First-principles data

Task: estimate the DFT-LDA result for rhombohedral Li2TaVO6 in No. 146.
Answer: volume 9.6 Å³/atom

Q: What does PET-MAD-S 1.6 (machine-learned potential) give for kyanite (Al2SiO5) in P-1 (+2% uniaxial strain along [001])?
A: The ΔE vs. the undeformed cell is 3.346 meV/atom and the uniaxial stress σ (positive in tension) is 5.888 GPa.

Task: estimate the r²SCAN result for orthorhombic NbWMoSi6 in No. 42 (under biaxial strain of -1.2% in the (001) plane).
Answer: volume 13.5 Å³/atom

Task: estimate the GGA-PBE result for rhombohedral Ga2AlInO6 in No. 146.
Answer: min. optical phonon freq. at Γ (imag. as negative) 142.5 cm-1, average ε∞ 4.309, direction-averaged n(0) 2.076 and ne − no -0.054

Q: What does MACE-MPA-0 (machine-learned potential) give for monoclinic Ti3NiSi4 in No. 6?
A: The volume is 14.0 Å³/atom.

Task: estimate the GGA-PBE result for cubic CaNbO3 in No. 221 (using the CaTiO3 cell parameters).
Answer: near-Fermi-level density of states (DOS, window half-width ≈ 0.2 eV) 0.206 states/eV per atom

Q: What does PET-OMAD-S (machine-learned potential) give for antiperovskite Cr3GaN (uniaxially strained by +1.5% along [111])?
A: The volume is 10.8 Å³/atom.

Task: estimate the MACE-MPA-0+D3(BJ) (machine-learned potential) result for tetragonal BaSe2 in No. 139.
Answer: min. optical phonon freq. at Γ (imag. as negative) 38.59 cm-1

Task: estimate the PBE0@PBE result for monoclinic P4S5 in No. 11 (+3.6% [100]/[010] shear strain).
Answer: theoretical smallest direct gap 3.852 eV

Q: What does PET-OMAD-S (machine-learned potential) give for ZrMoN2 in P4/mmm?
A: The Hill-averaged shear modulus GH is 127.0 GPa, the modulus of elasticity (Hill average) is 332.0 GPa, the stiffness matrix element C11 is 448.0 GPa, the stiffness matrix element C12 is 283.3 GPa, the stiffness matrix element C13 is 126.6 GPa and the stiffness matrix element C33 is 619.3 GPa.

Q: What does GGA-PBE give for HfVN2 in P4/mmm (remark: not the ground state)?
A: The min. optical phonon freq. at Γ (imag. as negative) is 139.5 cm-1.

Q: What does PBEsol+D3(BJ) give for orthorhombic MgSiAs2 in No. 33?
A: The electron effective mass is 0.37 m₀.

Q: What does GGA-PBEsol give for RuCoNiAl6 in P3m1?
A: The cell length a is 4.014 Å, the unit-cell edge length c is 9.892 Å, the theoretical density is 4.579 g/cm³ and the average nearest-neighbor distance is 2.435 Å.

Task: estimate the GGA-PBE result for tetragonal FeO in No. 131 (remark: not the ground state).
Answer: theoretical density 5.839 g/cm³, average nearest-neighbor distance 1.914 Å, cell length a 2.794 Å, unit-cell edge length c 5.236 Å and average nearest-neighbor distance at the 4-coordinate Fe site 1.914 Å
In experiments on FeO (Fm-3m), the density is 5.9 g/cm³ (293 K).

Q: What does GFN1-xTB (tight binding) give for monoclinic SnSiGe2 in No. 8 (under biaxial strain of -3% in the (100) plane)?
A: The ΔE vs. the undeformed cell is 16.51 meV/atom and the mean in-plane stress (negative in compression) is -3.243 GPa.

Q: What does rev-vdW-DF2 give for hexagonal MoSeTe in No. 187 (under biaxial strain of -2% in the (0001) plane)?
A: The theoretical electronic band gap is 0.40 eV.